Simulation summary

crystal; functional; remark; distance to the nearest Co atom (at its lowest site) [Å]; height above the clean surface's outermost atom (at its lowest site) [Å]; Bader charge (at its lowest site) [e]; magnitude of its Hirshfeld spin moment (at its lowest site) [μB]
single Mo adatom on the Mo/Co(0001) surface alloy with 25% Mo in the top layer; RPBE; the added element's arrangement is assumed; 2.22; 1.63; 0.34; 0.51